{"formula": "tetragonal LiBiS2", "sg": "P4/mmm, no. 123", "xc": "vdW-DF-C09", "V/N [Å^3/atom]": 21.7}